Simulation summary

Ti3Se (Cmcm, no. 63), H_i by r2SCAN meta-GGA => binding energy of a single interstitial H atom 0.63 eV, excess volume of the cell with one added H atom over the pristine cell 0.5 Å³, change in total magnetic moment of the cell on adding one H atom 0.00 μ_B
sodium chloride (F-43m, no. 216) by r2SCAN meta-GGA => formation energy from the elements -1.99 eV atom⁻¹ [expt.: NaCl (phase not stated): formation enthalpy -411 kJ/mol (from Born-Haber cycle sum)]
WPd2 (Immm, no. 71) by r2SCAN meta-GGA => calculated density 14.81 g cm⁻³, energy above the convex hull of competing phases 44 meV/atom, atomisation energy per atom 5.43 eV atom⁻¹, density of states at the Fermi level 0.55 per eV per atom
NiWO4 (P2/c) by r2SCAN+U => surface oxygen vacancy formation energy 4.91 eV